First-principles data

Q: What does r2SCAN molecular dynamics give for the recoil ejection of MoF from the surface of initially clean Mo(100) with 7.6 F atoms added per nm² (whole MoF group kicked away from the surface along its normal, ligands shared with neighbours included, 8 Mo-Mo and 1 F-Mo surface bonds, Mo 1.60 Å below the topmost atom, 0.79 nm² slab cell at 0 K, single trajectory, 7.767 eV recoil)?
A: The outward normal displacement Δz of MoF at 174.03 fs is 3.52 Å and the outward normal displacement Δz of MoF at 219.8 fs is 4.00 Å.